- InAl2As3 (Pmn2_1): GGA-PBEsol hole eff. mass (directional harmonic avg.) 0.342 mₑ, isotropic shear modulus μ (Hill approximation) 34.78 GPa, Hill-averaged Young's modulus 88.80 GPa, ν_VRH 0.276, hardness (Vickers, empirical estimate) 5.252 GPa
- BaSrCa2O8 (C2/m): DFT-LDA (remark: doubtful) hole eff. mass (directional harmonic avg.) 2.024 mₑ
- LiCd2AlS4 (I-42m): r2SCAN+rVV10+SOC hole eff. mass (directional harmonic avg.) 0.557 mₑ
- Ga5BP6 (Pmm2): WC hole eff. mass (directional harmonic avg.) 0.222 mₑ
- Ca2SeF2 (I4/mmm): r²SCAN hole eff. mass (directional harmonic avg.) 0.714 mₑ
- Al3InGa2As2P4 (C2): GGA-PBEsol hole eff. mass (directional harmonic avg.) 0.244 mₑ, isotropic shear modulus μ (Hill approximation) 42.27 GPa, Hill-averaged Young's modulus 107.3 GPa, frequency of the highest optical mode at Γ in the computed cell 427.3 cm^-1, enthalpy of mixing ΔH_mix from the I-4m2 end members In2GaAsP2 and Al2GaAsP2 2.194 meV per atom, ν_VRH 0.269
- PbHg2MgTe4 (I-4): GGA-PBEsol hole eff. mass (directional harmonic avg.) 0.750 mₑ, isotropic shear modulus μ (Hill approximation) 3.07 GPa, Hill-averaged Young's modulus 8.96 GPa, C11 42.71 GPa, C12 32.07 GPa
- CsRbCaF4 (I4mm): GGA-PBEsol (remark: doubtful) hole eff. mass (directional harmonic avg.) 2.982 mₑ
- Na2AlInH8 (Amm2): r²SCAN (remark: doubtful) hole eff. mass (directional harmonic avg.) 1.503 mₑ
- Pt4Se3S (I-42m): r²SCAN (remark: doubtful) hole eff. mass (directional harmonic avg.) 0.621 mₑ
- Cs2PtF2Br2 (Pmm2): r²SCAN (remark: doubtful) hole eff. mass (directional harmonic avg.) 5.658 mₑ
- Mg2Zn3HgO6 (C2): r2SCAN+D3(BJ)-ATM hole eff. mass (directional harmonic avg.) 1.080 mₑ
- KRbAgRhF6 (F-43m): GGA-PBEsol (remark: doubtful) hole eff. mass (directional harmonic avg.) 6.934 mₑ
- In3AlAs2SbP (Cm): r2SCAN+rVV10 hole eff. mass (directional harmonic avg.) 0.144 mₑ
- Li2ZnSnSeTe3 (Cm): vdW-DF2 (remark: doubtful: the gap is so narrow that the bands may be inverted) hole eff. mass (directional harmonic avg.) 0.440 mₑ
- Al5P3AsSb (R3m): r²SCAN hole eff. mass (directional harmonic avg.) 0.294 mₑ